Calculated properties

HfO2/SiO2 on Si(110), Hf atom (bonded to 5 O at 1.97 to 2.16 Å; 2.1 Å from the defect's centre; 3.2 Å into the amorphous HfO2 from the SiO2/HfO2 interface nearest the channel's upper face) at an O vacancy (charge 0; 2.9 Å into the amorphous HfO2 from the SiO2/HfO2 interface nearest the channel's upper face) in a stack; r2SCAN ΔSCF on HSE06 geometries (remark: atoms' shifts narrowly missed their lab check; one small model of the interface; without the defect, a final state kept from drawing electrons into an empty level; a final state kept from drawing electrons into an empty level; the frozen core made Hf's shifts 21% too large in test molecules); core-level Hf 4f binding-energy shift (relative to the same atom without the defect) -0.52 eV
amorphous HfO2 on amorphous SiO2, Hf atom (bonded to 5 O at 1.93 to 2.19 Å and 1 H at 2.32 Å; bonded to the added H; 1.4 Å into the amorphous HfO2 from the interface) at an O vacancy with added H (charge +1; at the interface) in a stack; PBEsol ΔSCF on HSE06 geometries (remark: atoms' shifts narrowly missed their lab check; one small model of the interface; the frozen core made Hf's shifts 21% too large in test molecules); core-level Hf 4f binding-energy shift (relative to the same atom without the defect) 0.42 eV; initial-state part of the Hf 4f shift (relative to the same atom without the defect) 0.45 eV; final-state (screening) part of the Hf 4f shift (relative to the same atom without the defect) -0.03 eV